Computed values

Li4OBr2 (I4/mmm)
functional: DFT (PBEsol)
theoretical band gap: 4.57 eV

MgAgPS2O2 (C2)
functional: GW (G₀W₀@r2SCAN)
theoretical band gap: 4.26 eV

D019 GaFe3 (P63/mmc), 120° spin configuration
functional: HSE06 hybrid DFT
theoretical band gap: 0.00 eV

CoBaF6 (R-3m)
functional: HISS
theoretical band gap: 3.56 eV

RuCoTa (P63/mmc)
functional: HSE06 hybrid DFT
theoretical band gap: 0.00 eV

Bi2Mg3S2Cl8 (C2/m)
functional: PBE0@PBE
theoretical band gap: 3.71 eV

TiSiP (P4/nmm)
functional: DFT-LDA
theoretical band gap: 0.00 eV

cyclododecasulfur (S), under an applied pressure of 1.5 GPa
functional: HSE06+D3(BJ)
theoretical band gap: 2.93 eV
experiment: S (Fddd) at ambient pressure: band gap = 2.65 eV (298 K)

SnBa (P63/mmc)
functional: vdW-DF-C09
theoretical band gap: 0.00 eV

AlGa2N2P (P3m1), under an applied pressure of 15 GPa
functional: HSE06 hybrid DFT
theoretical band gap: 0.00 eV

Al3CuCo3 (R3m), under uniaxial strain of +3% in the [0001] direction
functional: PBEsol+DMFT
theoretical band gap: 0.00 eV

Ga7N5P2 (R3m)
functional: AM05
theoretical band gap: 0.00 eV

Zn5MgS3Te3 (P3m1)
functional: DFT (PBEsol)
theoretical band gap: 0.43 eV

Ga3In5As8 (Pmm2), Pmm2 configuration, 38% heteroatomic pairs
functional: revPBE0
theoretical band gap: 1.17 eV

PtRh2ScB (P4/mmm)
functional: HSE06 hybrid DFT
theoretical band gap: 0.00 eV

Sn2FeC6P6 (P-31m)
functional: r2SCAN0
theoretical band gap: 1.98 eV